First-principles data

* C4H9AsO4S [Pc]: r2SCAN+D4 ΔHf -0.46 eV per atom
* IrNi3Si2 [#187]: PET-OMat-S (machine-learned potential) ΔHf -0.44 eV per atom
* Pt8AgAu [#10]: HSE (remark: doubtful: it includes the strain energy of another functional's geometry) ΔHf 0.00 eV per atom
* Mo2ZrVSe8 [#25]: HSE06+D3(BJ) ΔHf -0.83 eV per atom